Simulation summary

r2SCAN+rVV10 predicts that a gain peak (mostly the O-H stretch of weakly hydrogen-bonded OH bonded to Si; the lower in wavenumber of 2 such) in the infrared difference spectrum (after less before, reacting groups only, field normal to the surface, 20 cm-1 line width) of the step O-H* + RuCpEt(CO)2 → O-Ru(C5H5)(CO)2* + C2H6 on α-cristobalite SiO2(101) with a single-silanol density of 4.9 nm⁻² (1.6 nm² per periodic cell) (remark: such values missed their lab check in r2SCAN+rVV10; the product may have lower forms) has a harmonic wavenumber of 3748 cm-1.
optB88-vdW//rev-vdW-DF2 gives Si2H6 adsorbed on the Ru(10-15) surface precovered with 5.9 × 10^14 Si atoms/cm² (slab cell with a surface area of 1.35 nm²) (remark: the same calculation in rev-vdW-DF2 missed its lab check on clean surfaces; an adsorbate has partly split; an adsorbed state may be short-lived; it may split as it lands) an adsorption energy (negative if bound) of -3.11 eV.
DFT-PBEsol gives diffusion of the Si self-interstitial along the (211) twin boundary in C11b WSi2 (remark: not checked against measurements) a segregation energy from the same defect in bulk WSi2 (negative if bound) of -3.98 eV.
HSE06 on r2SCAN geometries predicts that BAs (F-43m) with Ge on 6.25% of the As sites (2.3×10²¹ cm⁻³) (periodic array of neutral dopants, at the undoped r2SCAN lattice, no spin-orbit coupling) (remark: this method missed its lab check) has a calculated change in the band gap (undoped host with as many holes in jellium) of -0.035 eV, an optical effective mass (undoped host with as many holes in jellium) of 0.374 m_e and a unscreened plasma energy (undoped host with as many holes in jellium) of 2.90 eV.